r2SCAN+rVV10 predicts that Sc4NIBr4 (C2/m) has a g(E_F) of 0.10 per eV per atom.

r2SCAN predicts that Ni₉WGe₂ (P4/mmm, no. 123) has a g(E_F) of 0.80 per eV per atom.

r2SCAN predicts that Ga₄Cr (Im3̄m, no. 229) has a g(E_F) of 0.077 per eV per atom.

r2SCAN gives Sn₃InIr₂Ba₂ (Cm, no. 8) a g(E_F) of 0.51 per eV per atom.

r2SCAN predicts that Pt₂Rh₄Hf₂B (I4/mmm, no. 139) has a g(E_F) of 0.55 per eV per atom.

r2SCAN gives Pt₆Si₅ (P2₁/m, no. 11) a g(E_F) of 0.12 per eV per atom.

r2SCAN gives Mg2Co5ZnB2 (P4/mbm) a g(E_F) of 0.39 per eV per atom.

r2SCAN gives Al₃CuPd₂ (P4/mmm, no. 123) a g(E_F) of 0.26 per eV per atom.

r2SCAN predicts that PtNiVNb (Pmmm, no. 47) has a g(E_F) of 0.70 per eV per atom.

r2SCAN gives Fe2RhPd5 (Pbam) a g(E_F) of 0.57 per eV per atom.

r2SCAN predicts that Ni₃Si (I4/mmm, no. 139) has a g(E_F) of 0.50 per eV per atom.

r2SCAN gives Al₃Nb₄Zr₂C₃ (C2/c, no. 15) a g(E_F) of 0.37 per eV per atom.

r2SCAN gives In₂PtBa₂ (C2/m, no. 12) a g(E_F) of 0.70 per eV per atom.

r2SCAN+rVV10 gives NaPu5Br12 (C2/m) a g(E_F) of 0.66 per eV per atom.

r2SCAN gives Hf4C3 (R-3m) a g(E_F) of 0.37 per eV per atom.

r2SCAN+rVV10 gives BaSn2Bi2 (R-3m) a g(E_F) of 0.026 per eV per atom.

r2SCAN gives InCu₂Mg (Fm3̄m, no. 225) a g(E_F) of 0.20 per eV per atom.

r2SCAN gives Rh₄TaTi₃ (Pmma, no. 51) a g(E_F) of 0.81 per eV per atom.

r2SCAN gives Mo₅Hf (Cmmm, no. 65) a g(E_F) of 0.55 per eV per atom.

r2SCAN gives Ni₂CrB₄ (Immm, no. 71) a g(E_F) of 0.33 per eV per atom.

r2SCAN+rVV10 gives Ga₃Y₈Te₄S (R3̄m, no. 166) a g(E_F) of 0.42 per eV per atom.

r2SCAN predicts that GaHfCu₂ (P6₃/mmc, no. 194) has a g(E_F) of 0.37 per eV per atom.

r2SCAN predicts that Ca2CuAu4Si3 (P-4m2) has a g(E_F) of 0.30 per eV per atom.

r2SCAN predicts that Pt₁₄NbTi (P4/mmm, no. 123) has a g(E_F) of 0.89 per eV per atom.